Calculated properties

Compound & System & Method & Remark & Result \\
\hline
In-Ga-O in the amorphous phase (In:Ga at. ratio 1:1) & In atom (bonded to 5 O; to 6 O without the defect; 2.33 Å from the defect) at an O vacancy (charge 0; the missing O was bonded to 1 In and 2 Ga; nearest metals Ga at 1.5 Å, Ga at 1.6 Å, In at 2.3 Å, In at 3.5 Å and Ga at 3.6 Å) & LAK on r2SCAN geometries & such values missed their lab check, which had only other elements; a learned potential made the glass; includes a lasting rearrangement of the glass & ¹¹⁵In C_Q 314 MHz \\
amorphous InGaZnO_x (In/Ga/Zn molar ratio 10/1/1) & In atom (bonded to 6 O at 2.15 to 2.32 Å), defect-free, quenched sample 1 & r2SCAN with semicore states & such values missed their lab check, which had only other elements; a learned potential made the glass; the sign means little, as η is near 1 & ¹¹⁵In C_Q -148 MHz \\
In-Zn-O in the amorphous phase (In:Zn at. ratio 1:1) & In atom (bonded to 6 O; to 5 O without the defect; 2.67 Å from the defect) at interstitial H (charge -1; as a hydroxyl; nearest metals In at 2.6 Å, In at 2.6 Å, Zn at 2.7 Å, In at 2.7 Å and In at 2.9 Å) & HSE06 on r2SCAN geometries & such values missed their lab check, which had only other elements; a learned potential made the glass; it may ionize in a larger cell; metals trap two of the electrons, and in HSE06 such forms are almost never as stable as charge +1 & ¹¹⁵In C_Q -307 MHz \\
reduced-density amorphous InGaZnO$_{4}$ (ρ = 5.53 g cm⁻³) & In atom (bonded to 4 O at 2.04 to 2.11 Å), defect-free, quenched sample 6 & HSE06 on r2SCAN geometries & such values missed their lab check, which had only other elements; a learned potential made the glass & ¹¹⁵In C_Q -200 MHz \\
amorphous InGaZnO_x (In/Ga/Zn molar ratio 3/1/1) & In atom (bonded to 4 O and 1 H; to 5 O without the defect; 1.79 Å from the defect) at an O vacancy holding two H (charge 0; as two H on metals; the missing O was bonded to 2 In and 2 Zn; nearest metals Zn at 1.9 Å, In at 2.2 Å, Zn at 2.5 Å, In at 2.5 Å and Zn at 3.0 Å) & HSE06 on r2SCAN geometries & such values missed their lab check, which had only other elements; a learned potential made the glass & ¹¹⁵In C_Q 310 MHz \\
amorphous InGaZnO_x (In/Ga/Zn molar ratio 4/1/1) & In atom (bonded to 5 O; 3.78 Å from the defect) at an O vacancy (charge +2; the missing O was bonded to 3 In and 1 Zn; nearest metals In at 2.3 Å, In at 2.4 Å, In at 2.4 Å, Zn at 2.7 Å and Ga at 3.6 Å) & HSE06 on r2SCAN geometries & such values missed their lab check, which had only other elements; a learned potential made the glass; includes a lasting rearrangement of the glass & ¹¹⁵In C_Q 308 MHz \\
amorphous In-Ga oxide (In:Ga = 3:1) & In atom (bonded to 6 O; 3.62 Å from the defect) at an O vacancy holding one H (charge -1; as H on metal; the missing O was bonded to 3 In and 1 Ga; nearest metals Ga at 1.3 Å, In at 1.7 Å, In at 2.6 Å, In at 2.6 Å and In at 3.7 Å) & LAK on r2SCAN geometries & such values missed their lab check, which had only other elements; a learned potential made the glass; metals trap two of the electrons, and in HSE06 such forms are almost never as stable as charge +1 & ¹¹⁵In C_Q -121 MHz \\
amorphous In-Ga-Zn oxide (In:Ga:Zn = 1:2:1) & In atom (bonded to 5 O and 1 H; to 5 O without the defect; 1.90 Å from the defect) at interstitial H (charge -1; as H on metal; nearest metals Zn at 1.8 Å, In at 1.9 Å, Zn at 2.8 Å, Ga at 3.0 Å and Zn at 3.2 Å) & HSE06 on r2SCAN geometries & such values missed their lab check, which had only other elements; a learned potential made the glass; usually not the lowest form at this charge; includes a lasting rearrangement of the glass & ¹¹⁵In C_Q -211 MHz \\
a-In$_{2}$O$_{3}$ & In atom (bonded to 6 O; 3.51 Å from the defect) at interstitial H (charge -1; as a hydroxyl; nearest metals In at 2.6 Å, In at 2.7 Å, In at 2.8 Å, In at 2.8 Å and In at 3.1 Å) & r²SCAN & such values missed their lab check, which had only other elements; a learned potential made the glass; it may ionize in a larger cell; metals trap two of the electrons, and in HSE06 such forms are almost never as stable as charge +1; includes a lasting rearrangement of the glass & ¹¹⁵In C_Q 203 MHz; η (EFG) 0.57 \\
In-Zn-O in the amorphous phase (In:Zn at. ratio 2:1) & In atom (bonded to 6 O at 2.14 to 2.39 Å), defect-free, quenched sample 2 & r²SCAN & such values missed their lab check, which had only other elements; a learned potential made the glass & ¹¹⁵In C_Q 218 MHz; η (EFG) 0.86 \\
amorphous In-Ga-Zn oxide (In:Ga:Zn = 2:1:1) & In atom (bonded to 6 O; 3.97 Å from the defect) at interstitial H (charge +1; as a hydroxyl; nearest metals In at 2.6 Å, Ga at 2.6 Å, In at 2.6 Å, Ga at 2.6 Å and In at 2.9 Å) & LAK on r2SCAN geometries & such values missed their lab check, which had only other elements; a learned potential made the glass; includes a lasting rearrangement of the glass & ¹¹⁵In C_Q -206 MHz \\
In-Zn-O in the amorphous phase (In:Zn at. ratio 5:1) & In atom (bonded to 6 O; 2.57 Å from the defect) at an O vacancy holding two H (charge +2; as one H on metal and a hydroxyl; the missing O was bonded to 3 In; nearest metals In at 2.1 Å, In at 2.1 Å, In at 2.3 Å, In at 3.4 Å and In at 3.6 Å) & r²SCAN & such values missed their lab check, which had only other elements; a learned potential made the glass; includes a lasting rearrangement of the glass; the sign means little, as η is near 1 & ¹¹⁵In C_Q 168 MHz; η (EFG) 1 \\
amorphous In-Ga oxide (In:Ga = 2:1) & In atom (bonded to 5 O at 2.03 to 2.16 Å), defect-free, quenched sample 2 & r²SCAN & such values missed their lab check, which had only other elements; a learned potential made the glass & ¹¹⁵In C_Q 287 MHz; η (EFG) 0.32 \\
amorphous InGaZnO_x (In/Ga/Zn molar ratio 3/1/2) & In atom (bonded to 6 O at 2.13 to 2.27 Å), defect-free, quenched sample 2 & HSE06 on r2SCAN geometries & such values missed their lab check, which had only other elements; a learned potential made the glass & ¹¹⁵In C_Q -149 MHz \\
amorphous In-Ga-Zn oxide (In:Ga:Zn = 2:1:2) & In atom (bonded to 5 O at 2.03 to 2.19 Å), defect-free, quenched sample 1 & LAK on r2SCAN geometries & such values missed their lab check, which had only other elements; a learned potential made the glass & ¹¹⁵In C_Q 141 MHz \\
amorphous InGaZnO_x (In/Ga/Zn molar ratio 2/1/3) & In atom (neighbours O at 2.04, 2.05, 2.20, 2.24 and 2.34 Å; nearest metal In at 3.21 Å; 2.52 Å from the defect) at an O vacancy (charge +2; the missing O was bonded to 2 In and 2 Zn; nearest metals Zn at 2.5 Å, Zn at 2.5 Å, In at 2.5 Å, In at 3.0 Å and Zn at 3.1 Å) & HSE06 on r2SCAN geometries & such values missed their lab check, which had only other elements; a learned potential made the glass & ¹¹⁵In C_Q -418 MHz; η (EFG) 0.44 \\
amorphous In-Ga oxide (In:Ga = 1:2) & In atom (bonded to 5 O at 2.08 to 2.14 Å), defect-free, quenched sample 2 & HSE06 on r2SCAN geometries & such values missed their lab check, which had only other elements; a learned potential made the glass & ¹¹⁵In C_Q -157 MHz \\